formula & system & theory & remark & atom-projected weight of Mo at the conduction band edge E_C [%] & CBM exchange splitting ΔE_ex (minority − majority) [eV] \\
\hline
Zn2SnO4 (P4122) with Mo replacing 25% of the Sn atoms, i.e. 3.1×10²¹ Mo atoms per cm³ & regularly spaced neutral dopants, constrained to the pristine r2SCAN cell, no SO coupling & LAK on r²SCAN geometries & not checked against measurements & 16 & 0.071 \\